DFT results

compound, symmetry, case, functional, remark, ⁸⁹Y isotropic hyperfine coupling constant [MHz], ⁸⁹Y uniaxial hyperfine constant (A∥ − a_iso)/2 [MHz]
cubic Y2O3, Ia-3, "F on O's site next to interstitial H, charge -1, spin 1/2, about C1 symmetry, nucleus: Y with 6 O at 2.25 to 2.38 Å, 3.75 Å from the atom with the most spin", DD-PBE0 on HSE06 geometries, "hardly checked against measurements for such a metal; the orbital term is left out, and may be large; the isotropic part lacks core polarization", -20.9, -2.73